Within DFT (r2SCAN), tetragonal Ba$_{2}$PdPt$_{3}$Zn$_{4}$ in P$\bar{4}$m2 is found to have an average volume of barium atoms by Bader partitioning of 24.2 Å^3, an average volume of palladium atoms by Bader partitioning of 20.9 Å^3, an average volume of platinum atoms by Bader partitioning of 26.5 Å^3 and an average volume of zinc atoms by Bader partitioning of 14.5 Å^3. Within r2SCAN+rVV10, Cs2MgSnBr6 in Fm-3m is found to have an average volume of cesium atoms by Bader partitioning of 40.2 Å^3, an average volume of magnesium atoms by Bader partitioning of 5.9 Å^3, an average volume of tin atoms by Bader partitioning of 21.8 Å^3 and an average volume of bromine atoms by Bader partitioning of 39.4 Å^3.